DFT results

## GaSeH (space group P1, no. 1)
HISS results
calculated E_gap: 2.80 eV

## magnesium lanthanum arsenide Mg2LaAs2 (space group P-3m1, no. 164)
HSE results
lowest optical-branch frequency at the BZ center (negative for an imaginary mode): 120.8 cm-1

## Sr-Ca-Rh-Sn compound SrCaRh2Sn2 (space group Imma, no. 74)
GGA-PBEsol results
density of states within about 0.4 eV of the Fermi energy: 0.667 states/eV per atom
G_Hill: 29.26 GPa
E_Hill: 74.67 GPa
frequency of the highest optical mode at Γ in the computed cell: 203.8 cm-1
mixing energy relative to SrRhSn and CaRhSn in the P4/nmm structure: 5.697 meV per atom
Poisson's ratio from the Hill-averaged bulk and shear moduli: 0.276

## Sn4GeSe5 (space group I4, no. 79)
HSE results
volume per atom: 26.7 Å³/atom